First-principles data

compound; system; method; remark; three-axis average of the transverse orbital MR at a field-mean free path product of 100 T nm [%]; three-axis average of the transverse orbital MR at a field-mean free path product of 1000 T nm [%]; orbital magnetoresistance with field parallel to current (average of three axes, B times mean free path = 100 T nm) [%]; orbital magnetoresistance with field parallel to current (average of three axes, B times mean free path = 1000 T nm) [%]
cubic NiP2; structure optimized with r2SCAN; PBEsol + Boltzmann transport with a constant mean free path; "not checked against measurements; it has a gap, or nearly one, in some functional, so may be no metal"; 2.6; 170; 0.13; 1.3